Task: estimate the a learned potential, on a structure that it relaxed and DFT didn't result for NiCu2Zn3 (space group No. 123) (partner: MgO(001)).
Answer: adhesion energy per unit area on MgO(001) from a machine-learned interatomic potential (geometry optimized with the same potential, not DFT) 1.16 J m⁻²